r²SCAN run on Ag₂CdGeSeTe₃ [Cm], Cm ordering, 50% unlike pairs (remark: doubtful: the gap is so narrow that the bands may be crossed or inverted) finished: theoretical bandgap energy = 0.14 eV
r²SCAN+D3(BJ) run on Zn₂In₂S₅ [R3m], -0.75% (112̄0) biaxial strain finished: theoretical bandgap energy = 0.46 eV; vs observed: unstrained Zn2In2S5 (IIIa, R3m): band gap = 2.62 eV (300 K, direct, E perpendicular to c, reflection)